Computed values

Crystal, Symmetry, Case, Method, Remark, Result
ordered In₂STe₁.₅Se₀.₅, "P1, triclinic", (010) plane strained biaxially by +2%, SevenNet-0 (machine-learned potential), without LO-TO splitting, highest optical phonon frequency at Γ 293 cm-1
CaRh₂Y, "Fm-3m, cubic", lattice parameters set to CaYPt₂ values, HSE12s+SOC, -, calculated E_gap 0.00 eV
ordered YIn₀.₅Al₀.₅S₃, "R3, rhombohedral", -, r2SCAN, -, density ρ 3.799 g/cm^3; average nearest-neighbor distance 2.517 Å; a 6.659 Å; lattice constant c 17.48 Å; mean distance d_avg of the 6 nearest atoms from the In site 2.667 Å
ZrTiC2, P-3m1, -, HSE06, -, minimum optical phonon frequency ω_min at the Γ point (imaginary modes negative) -316.1 cm-1
Mg2Sc2Au3Zn, P-4m2, -, PBEsol, -, "minimum optical phonon frequency ω_min at the Γ point (imaginary modes negative) 40.64 cm-1; phonon-limited basal-plane resistivity at 300 K 17.99 micro-ohm cm; ρ_c (phonon-limited, 300 K) 17.68 micro-ohm cm; EPC constant λ 0.448; average distance an electron travels between collisions at 300 K 6.512 nm"
ordered Hg₀.₅Cd₀.₅Se, "Cm, monoclinic", under an applied pressure of 4 GPa, mTASK, -, calculated E_gap 0.98 eV
Mg₂PbSe₄Zn, "Pm, monoclinic", -, BEEF-vdW, -, hole conductivity effective mass (directional harmonic mean) 0.676 m0
BaCdS₂, "R-3m, rhombohedral", -, HSE06, -, calculated E_gap 3.18 eV